1. Na2AgAsSe4 [I-4]: r²SCAN + SOC r2SCAN E$_g$ w/ SOC 0.93 eV
2. monoclinic ZrTiIr$_2$Sb$_2$ [Pm, monoclinic]: r²SCAN + SOC r2SCAN E$_g$ w/ SOC 1.07 eV
3. RbLi2AcBr6 [No. 148]: r²SCAN + SOC r2SCAN E$_g$ w/ SOC 5.17 eV
4. C18H20Br2N4O6 [P-1]: r²SCAN + SOC r2SCAN E$_g$ w/ SOC 3.39 eV
5. orthorhombic AgZr$_2$F$_{11}$ [Ibam, orthorhombic]: r²SCAN + SOC r2SCAN E$_g$ w/ SOC 1.37 eV
6. orthorhombic TeSe [Fddd, orthorhombic]: r²SCAN + SOC r2SCAN E$_g$ w/ SOC 0.60 eV; vs measured: Se0.5Te0.5 (alloy, P3121): optical gap 0.75 eV (approximate, nominal composition, optical absorption)
7. monoclinic TlPHS$_3$ [C2/m, monoclinic]: r²SCAN + SOC r2SCAN E$_g$ w/ SOC 2.44 eV
8. β-LiAlH$_4$: r²SCAN + SOC r2SCAN E$_g$ w/ SOC 4.52 eV
9. monoclinic Hf$_2$Pt$_2$SnGe [Pm, monoclinic]: r²SCAN + SOC r2SCAN E$_g$ w/ SOC 1.02 eV
10. rhombohedral FrPd$_2$O$_3$ [R$\bar{3}$m, rhombohedral]: r²SCAN + SOC r2SCAN E$_g$ w/ SOC 0.65 eV
11. orthorhombic C$_5$H$_5$BF$_4$KNO [Pbcm, orthorhombic]: r²SCAN + SOC r2SCAN E$_g$ w/ SOC 4.18 eV
12. orthorhombic BaLaON [Pmc2$_1$, orthorhombic]: r²SCAN + SOC r2SCAN E$_g$ w/ SOC 1.11 eV